DFT results

monoclinic zirconia, substitutional H impurity at the O site (H_{O}), at the 4e position, surrounded by 3 zirconium and 1 oxygen atoms averaging 2.21 Å away; HSE06; dNN(H–Zr) at q = +1: 2.13 Å; off-center distance of the H dopant, charge state +1: 0.06 Å; dNN(H–Zr) at q = 0: 2.11 Å; off-center distance of the H dopant, charge state 0: 0.09 Å; dNN(H–Zr) at q = -1: 2.05 Å; off-center distance of the H dopant, charge state -1: 0.31 Å